DFT results

1. Cd3Zn2S5(010) slab (space group Cm), 8.1 Å film: GGA-PBEsol theoretical smallest direct gap 1.842 eV